| Crystal | Space group | System | Method | Result | measured |
|---|---|---|---|---|---|
| Li7Cu | Pmmm | - | LDA | density of states within about 0.2 eV of the Fermi level 0.428 states/eV per atom | - |
| bcc Fe | Im-3m | (110)-plane biaxial strain: +3% | LDA | density of states within about 0.2 eV of the Fermi level 0.981 states/eV per atom; mean Fermi velocity 4.116 10⁵ m/s; spin polarisation near the Fermi level 39.96 %; largest spin moment on one atom 2.068 μB; magnetocrystalline anisotropy (positive for an easy axis) -0.033 meV/atom; magnetocrystalline anisotropy per volume (positive for an easy axis) -0.482 MJ/m³ | unstrained Fe (Im-3m): ordered moment 2.18 μB (for Fe, spin moment, 3d plus 4s, neutron diffraction), magnetic anisotropy constant 0.046 MJ/m³ (298 K, K1, torque curve) |
| TiCo | Pm-3m | (110)-plane biaxial strain: +2% | r2SCAN | density of states within about 0.2 eV of the Fermi level 0.575 states/eV per atom; mean Fermi velocity 4.288 10⁵ m/s; spin polarisation near the Fermi level 67.55 %; largest spin moment on one atom 1.445 μB | - |
| CrPd3 | I4/mmm | P = 7.5 GPa | LAK | density of states within about 0.2 eV of the Fermi level 1.125 states/eV per atom; spin polarisation near the Fermi level 65.25 %; largest spin moment on one atom 3.445 μB | - |
| LaCoGe | P4/nmm | (001)-plane biaxial strain: -2.25% | PBEsol | density of states within about 0.2 eV of the Fermi level 0.585 states/eV per atom; spin polarisation near the Fermi level 40.11 %; largest spin moment on one atom 0.322 μB; mean in-plane stress, positive in tension -2.831 GPa | - |
| B4P2NSb | P3m1 | - | GFN1-xTB (tight binding) | density of states within about 0.2 eV of the Fermi level 0.114 states/eV per atom | - |
| FeTlAl | I4mm | in the FeGeAl lattice | LDA | density of states within about 0.2 eV of the Fermi level 0.599 states/eV per atom; mean Fermi velocity 1.797 10⁵ m/s | - |
| NbPt2SSe5 | P3m1 | - | rev-vdW-DF2 | density of states within about 0.2 eV of the Fermi level 0.397 states/eV per atom | - |
| Ti3NbC2N2 | R-3m | P = 3 GPa | SOGGA | density of states within about 0.2 eV of the Fermi level 0.352 states/eV per atom | - |
| V4IrNi3 | R-3m | at 6 GPa | r2SCAN | density of states within about 0.2 eV of the Fermi level 0.814 states/eV per atom; spin polarisation near the Fermi level -24.17 %; largest spin moment on one atom 1.298 μB | - |
| NiCo6In | P4/mmm | - | PBEsol | density of states within about 0.2 eV of the Fermi level 1.474 states/eV per atom; spin polarisation near the Fermi level -71.93 %; largest spin moment on one atom 1.694 μB; magnetocrystalline anisotropy (positive for an easy axis) 0.017 meV/atom; magnetocrystalline anisotropy per volume (positive for an easy axis) 0.235 MJ/m³; orbital moment of the most magnetic element 0.079 μB | - |
| Ag2TiN2 | P-3m1 | - | HSE06 | density of states within about 0.2 eV of the Fermi level 0.184 states/eV per atom; shear modulus (Hill average) 59.75 GPa; Young's modulus (Hill average) 158.3 GPa; elastic constant C11 293.1 GPa; elastic constant C12 104.8 GPa; elastic constant C13 92.90 GPa | - |
| rock-salt ScSb | - | - | vdW-DF2 | density of states within about 0.2 eV of the Fermi level 0.171 states/eV per atom; mean Fermi velocity 5.559 10⁵ m/s; shear modulus (Hill average) 35.02 GPa; Young's modulus (Hill average) 87.24 GPa; elastic constant C11 124.0 GPa; elastic constant C12 23.74 GPa | - |
| Cu6GaSb | Pmm2 | P = 10 GPa | PBEsol | density of states within about 0.2 eV of the Fermi level 0.256 states/eV per atom | - |
| Zn8Pb | I4/mmm | - | HSE06 | density of states within about 0.2 eV of the Fermi level 0.259 states/eV per atom | - |
| ZrPd5Ga | P4/mmm | under uniaxial strain of -2% in the [001] direction | r²SCAN+SOC | density of states within about 0.2 eV of the Fermi level 0.164 states/eV per atom; uniaxial stress, positive in tension -2.607 GPa | - |